1. MoZn2Al [No. 123]: LDA density of states within about 0.2 eV of the Fermi level 0.647 states/eV per atom, mean Fermi velocity 3.384 10⁵ m/s
2. CoNiHg2 [No. 123]: HISS (remark: not the ground state) magnetic moment 0.46 μB per atom
3. TiPd2Cu [I4/mmm]: PET-OMat-S (machine-learned potential) (remark: without LO-TO splitting) highest zone-center phonon 211 cm⁻¹
4. BaGa2Se4 [No. 87]: PBEsol lowest optical phonon at the zone centre (negative if imaginary) -55.01 cm⁻¹
5. Y2SnTe4 [No. 12]: MACE-MPA-0 (machine-learned potential) (remark: without LO-TO splitting) highest zone-center phonon 169 cm⁻¹
6. HfOTe [P4/nmm]: MS0 volume 20.4 Å³ per atom
7. ZnAgGaTe3 [No. 8]: PBEsol (remark: doubtful: the gap is so narrow that the bands may be crossed or inverted) theoretical smallest direct gap 0.088 eV
8. CsNbO3 [No. 160]: SevenNet-l3i5 (machine-learned potential) (remark: doubtful: the cell is unstable against strain in DFT) elastic constant C11 120.9 GPa, elastic constant C12 33.76 GPa, elastic constant C13 9.80 GPa, elastic constant C33 145.6 GPa, elastic constant C44 8.84 GPa
9. CuAl4Si [No. 166]: HSE06 density of states within about 0.2 eV of the Fermi level 0.261 states/eV per atom
10. ScSbSe [No. 129], +4.5% uniaxial strain along [001]: r2SCAN mean transverse strain -0.482 %
11. LuRhPt [No. 74]: MACE-MPA-0 (machine-learned potential) (remark: without LO-TO splitting) highest zone-center phonon 251 cm⁻¹
12. LaZrCo2Ge2 [P-3m1]: PBEsol (remark: without LO-TO splitting) highest zone-center phonon 237 cm⁻¹